Computed values

Formula, Space group, Case, Theory, Remark, Result
orthorhombic NbPtSi (001) surface, Pnma, film 7.4 angstroms in thickness, DFT-LDA, -, vacuum work function 4.51 eV
trigonal Pu2TaRh9, P-3m1, -, DFT (PBEsol), -, ΔHf -0.33 eV atom⁻¹
tetragonal ThPt2 (001) surface, I4/mmm, film 21.5 angstroms in thickness, DFT-LDA, -, DOS within ~0.2 eV of EF 0.331 states/eV per atom
monoclinic Y6GeTe3Se2 (010) surface, C2/m, film 12.4 angstroms in thickness, r2SCAN meta-GGA, -, DOS within ~0.2 eV of EF 0.567 states/eV per atom
tetragonal Cs2IrClBr5, I4mm, -, DFT-LDA, doubtful: the smearing may have much effect on the result, spin polarization near EF -5.95 %; largest on-site spin moment 0.195 Bohr magnetons
monoclinic ZrNbTe4, C2/m, "ultrathin sheet, 1L", v2-sregTM, -, DOS within ~0.2 eV of EF 0.572 states/eV per atom
tetragonal Y2TaBiO8, I-4m2, -, r2SCAN+rVV10, doubtful, directional harmonic mean hole mass ⟨1/mh*⟩⁻¹ 2.157 m0
CuO, P42/mmc, "Mo substituting for Cu, 1 in 16", DFT (PBEsol), -, DOS within ~0.4 eV of EF 0.618 states/eV per atom; spin polarization near EF 0.75 %; largest on-site spin moment 0.215 Bohr magnetons
rhombohedral Mg3La2Zn3, R3m, "v_Zn (q = 0) defect (site 1 of 3), periodic cell with 32 atoms", HSE06 hybrid DFT, -, DOS within ~0.4 eV of EF 0.373 states/eV per atom
orthorhombic Pd3Ag4 (010) surface, Immm, film 7.9 angstroms in thickness, r2SCAN meta-GGA, -, DOS within ~0.2 eV of EF 0.382 states/eV per atom
cubic Ti7Al, Fm-3m, "Al_Ti (q = 0) defect (next to 2 Al and 10 Ti), periodic cell with 32 atoms", AM05, -, DOS within ~0.4 eV of EF 1.470 states/eV per atom
monoclinic Mg2RuCoSb2, C2/c, "Cu_Co defect, substituted fraction x = 1/4", DFT (PBEsol), -, DOS within ~0.4 eV of EF 0.574 states/eV per atom; spin polarization near EF -0.09 %; cell spin magnetic moment 0.222 Bohr magnetons; largest on-site spin moment 0.123 Bohr magnetons